TiN(111) capped by 1 ML O in the next-layer N positions, with one in three O bearing H, reaction O-[C6H11]* + HfCl4 → O-HfCl3* + [C6H11]Cl at a full inhibitor layer of 3-hexyne (bound by hexyne + H* → C6H11*; 3.1 per nm²), 1.62 nm² surface unit cell by r²SCAN+rVV10 (remark: not checked against measurements; from a constrained structure, not a true saddle) → transition-state energy relative to the separated reactants 3.95 eV, transition-state energy relative to the adsorbed state 4.39 eV
clean (111) facet of Cu, reaction HfCl4 → HfCl3* + Cl* at a full inhibitor layer of 1-hexene (bound by BuCHCH2 → C6H11* + ½ H2; 2.7 per nm²), 1.48 nm² surface unit cell by rev-vdW-DF2//r²SCAN+rVV10 (remark: not checked against measurements; the inhibitors move aside, over an unknown barrier; the top may be a constrained point on the way into the layer) → transition-state energy relative to the separated reactants -0.39 eV, change in transition-state energy on inhibition, inhibited minus uninhibited, most favourable site on each surface 0.25 eV
clean (0001) facet of Ru, reaction Ru(tmm)(CO)3 → Ru(tmm)(CO)2* + CO* (Ru(tmm)(CO)3 = tricarbonyl(trimethylenemethane)ruthenium) at a full inhibitor layer of (dimethylamino)dimethyl(octyl)silane (bound by SiMe2(nOct)(NMe2) → SiC12H28N* + ½ H2; 1.9 per nm²), 1.57 nm² surface unit cell by rev-vdW-DF2//r²SCAN+rVV10 (remark: not checked against measurements; the top may be a constrained point on the way into the layer) → transition-state energy relative to the separated reactants -0.16 eV, change in transition-state energy on inhibition, inhibited minus uninhibited, most favourable site on each surface 3.18 eV
OH-terminated amorphous HfO2 (6.7 OH nm⁻²), reaction O-H* + HfCl4 → O-HfCl3* + HCl at a full inhibitor layer of trichloro(propyl)silane (bound by Si(nPr)Cl3 + H* → SiC3H7Cl2* + HCl; 2.5 per nm²), less one molecule per cell,, 1.19 nm² surface unit cell by HSE06-D3(BJ)//r²SCAN+rVV10 (remark: not checked against measurements; one patch of a glass that a learned potential made) → transition-state energy relative to the separated reactants -1.15 eV, transition-state energy relative to the adsorbed state 0.99 eV, change in transition-state energy on inhibition, inhibited minus uninhibited, most favourable site on each surface 0.62 eV, reaction energy from the separated reactants to the adsorbed products -1.48 eV, ΔE_r for non-interacting reactants going to non-interacting products -1.16 eV
amorphous SiO2 with 4.1 OH per nm², reaction O-H* + CoCp(CO)2 → O-Co(CO)2* + CpH (CoCp(CO)2 = dicarbonyl(cyclopentadienyl)cobalt) at a full inhibitor layer of bis(dimethylamino)dimethylsilane (bound by SiMe2(NMe2)2 + H* → SiC4H12N* + C2H7N; 2.1 per nm²), less one molecule per cell,, 1.45 nm² cell by r²SCAN+rVV10 (remark: not checked against measurements; one patch of a glass that a learned potential made; the reference layer relaxed to a lower form; the slab has a lower form) → transition-state energy relative to the separated reactants 1.48 eV, transition-state energy relative to the adsorbed state 2.15 eV, change in transition-state energy on inhibition, inhibited minus uninhibited, most favourable site on each surface 0.36 eV, reaction energy from the separated reactants to the adsorbed products 0.51 eV, ΔE_r for non-interacting reactants going to non-interacting products 1.21 eV
OH-terminated amorphous Al2O3 (7.2 OH nm⁻²), reaction [C6H5N]H* + InCp → [C6H5N]In* + CpH (InCp = (cyclopentadienyl)indium) at a full inhibitor layer of aniline (bound by aniline + OH* → C6H6N* + H2O; 4.5 per nm²), 1.11 nm² surface unit cell by ωB97M-V//r²SCAN+rVV10 (remark: not checked against measurements; from a constrained structure, not a true saddle; one patch of a glass that a learned potential made; the slab has a lower form) → transition-state energy relative to the separated reactants 3.44 eV, transition-state energy relative to the adsorbed state 3.85 eV
amorphous Si3N4 functionalized with fluorine at 4.3 atoms/nm² and NH at 4.3 groups/nm², reaction Mo(PhEt)2 → Mo(PhEt)* + PhEt (Mo(PhEt)2 = bis(ethylbenzene)molybdenum), 1.16 nm² surface unit cell by rev-vdW-DF2//r²SCAN+rVV10 (remark: r2SCAN+rVV10 missed its lab check on barriers; a lower path may exist; a structure isn't fully relaxed; from a constrained structure, not a true saddle; its edge-sharing tetrahedra may be unusually reactive; one patch of a glass that a learned potential made; the slab has a lower form) → transition-state energy relative to the separated reactants 1.12 eV
wurtzite CoO(0001) with 5.7 bridging OH per nm² (a model of cobalt's native oxide), reaction Ru(tmm)(CO)3 → Ru(tmm)(CO)2* + CO (Ru(tmm)(CO)3 = tricarbonyl(trimethylenemethane)ruthenium) at a full inhibitor layer of 3-hexyne (bound by hexyne + H* → C6H11*; 2.8 per nm²), less one molecule per cell,, 1.40 nm² cell by optB88-vdW//r²SCAN+rVV10 (remark: not checked against measurements; an unconfirmed saddle; this method nearly closes the oxide's gap) → transition-state energy relative to the separated reactants 0.70 eV, transition-state energy relative to the adsorbed state 1.50 eV, change in transition-state energy on inhibition, inhibited minus uninhibited, most favourable site on each surface 0.07 eV
bare W(110), reaction [C4H11O3P]* + Mo(cht)(CO)3 → [C4H11O3P]Mo(cht)(CO)2* + CO (Mo(cht)(CO)3 = tricarbonyl(cycloheptatriene)molybdenum) at a full inhibitor layer of butylphosphonic acid (bound by BuPO3H2 → PC4H10O3* + ½ H2; 5.4 per nm²), 1.48 nm² cell by rev-vdW-DF2//r²SCAN+rVV10 (remark: not checked against measurements; from a constrained structure, not a true saddle) → transition-state energy relative to the separated reactants 6.01 eV, transition-state energy relative to the adsorbed state 6.57 eV
clean (110) facet of Mo, reaction [C4H9S]* + Si(NCO)4 → NCO* + [C4H9S]Si(NCO)3 at a full inhibitor layer of butanethiol (bound by BuSH → C4H9S* + ½ H2; 5.9 per nm²), 1.54 nm² surface unit cell by rev-vdW-DF2//r²SCAN+rVV10 (remark: not checked against measurements; the top may be a constrained point on the way into the layer) → transition-state energy relative to the separated reactants 2.38 eV
(0001) surface of cobalt with all fcc hollow sites occupied by hydrogen atoms, reaction MoCl5 → MoCl4* + Cl*, 0.84 nm² surface unit cell by RPBE//r²SCAN+rVV10 (remark: r2SCAN+rVV10 missed its lab check on barriers; the saddle may be that of another motion) → transition-state energy relative to the separated reactants 0.96 eV
bare Ir(111), reaction Ru(EtCp)2 → C14H17Ru* + H* (by C-H scission; Ru(EtCp)2 = bis(ethylcyclopentadienyl)ruthenium), 1.02 nm² cell by rev-vdW-DF2//r²SCAN+rVV10 (remark: r2SCAN+rVV10 missed its lab check on barriers; a higher saddle may lie on the way; crowded by its periodic images) → transition-state energy relative to the separated reactants -1.54 eV
GaN(0001) with 0.75 ML OH + 0.25 ML H2O on the surface Ga atoms, reaction O-H* + MoF6 → O-MoF5* + HF, 1.05 nm² surface unit cell by r²SCAN+rVV10 (remark: this method missed its lab check on barriers; a higher saddle may lie on the way; the polar slab has an unscreened field; the slab has a lower form) → transition-state energy relative to the separated reactants -1.12 eV
hydroxylated wurtzite ZnO(0001), with 5.6 bridging OH per nm², reaction Hf(NEtMe)4 → Hf(NEtMe)3* + NEtMe* (with further changes of bonds; Hf(NEtMe)4 = tetrakis(ethylmethylamido)hafnium), 1.08 nm² cell by optB88-vdW//r²SCAN+rVV10 (remark: r2SCAN+rVV10 missed its lab check on barriers; crowded by its periodic images; the polar slab has an unscreened field) → transition-state energy relative to the separated reactants -2.59 eV
hydroxylated hexagonal La2O3(0001) (10.0 OH/nm²), reaction [C4H9S]* + Hf(NMe2)4 → NMe2* + [C4H9S]Hf(NMe2)3 (Hf(NMe2)4 = tetrakis(dimethylamido)hafnium) at a full inhibitor layer of butanethiol (bound by BuSH + OH* → C4H9S* + H2O; 5.8 per nm²), less one molecule per cell,, 1.20 nm² surface unit cell by ωB97M-V//r²SCAN+rVV10 (remark: not checked against measurements; from a constrained structure, not a true saddle; other bonds change too; the slab has a lower form; the surface has many forms, and lower ones may exist) → transition-state energy relative to the separated reactants 3.15 eV, transition-state energy relative to the adsorbed state 4.04 eV
amorphous Ta2O5 with 4.7 OH per nm², carrying the product of O-H* + Ru(dmpd)2 → O-Ru(dmpd)* + Hdmpd, reaction Ru(dmpd)* + H2 → RuH(dmpd)* + H* (with that H on an atom that held the fragment), 1.27 nm² cell by r²SCAN+rVV10 (remark: not checked against measurements; a lower path may exist; an unconfirmed saddle; one patch of a glass that a learned potential made; the precursor's own reaction is doubtful; the slab has a lower form) → transition-state energy relative to the separated reactants 0.68 eV
amorphous MoO3 with 4.1 OH per nm² (a model of molybdenum's native oxide), reaction [C6H6N]* + Ru(EtCp)2 → EtCp* + [C6H6N]Ru(EtCp) (Ru(EtCp)2 = bis(ethylcyclopentadienyl)ruthenium) at a full inhibitor layer of aniline (bound by aniline + OH* → C6H6N* + H2O; 2.7 per nm²), 1.46 nm² cell by rev-vdW-DF2//r²SCAN+rVV10 (remark: not checked against measurements; a structure isn't fully relaxed; from a constrained structure, not a true saddle; one patch of a glass that a learned potential made) → transition-state energy relative to the separated reactants 1.48 eV, transition-state energy relative to the adsorbed state 2.30 eV
hydroxylated m-ZrO2(-111) with 4.5 nm⁻² bridging OH, after O-H* + MoOF4 → O-MoOF3* + HF, reaction MoOF3* + H2 → MoHF3(OH)*, 1.33 nm² surface unit cell by rev-vdW-DF2//r²SCAN+rVV10 (remark: not checked against measurements) → transition-state energy relative to the separated reactants 1.36 eV, reaction energy from the separated reactants to the adsorbed products 0.27 eV
amorphous Si2N2O substrate exposing 1.7 NH2, 3.4 OH and 3.4 NH sites per square nanometer, reaction O-H* + Ru(EtCp)2 → O-Ru(EtCp)* + EtCpH (Ru(EtCp)2 = bis(ethylcyclopentadienyl)ruthenium) at a full inhibitor layer of (dimethylamino)trimethylsilane (bound by SiMe3(NMe2) + H* → SiC3H9* + C2H7N; 2.5 per nm²), 1.18 nm² surface unit cell by r²SCAN+rVV10 (remark: not checked against measurements; from a constrained structure, not a true saddle; its edge-sharing tetrahedra may be unusually reactive; one patch of a glass that a learned potential made; the slab has a lower form) → transition-state energy relative to the separated reactants 4.19 eV, transition-state energy relative to the adsorbed state 4.86 eV, change in transition-state energy on inhibition, inhibited minus uninhibited, most favourable site on each surface 3.01 eV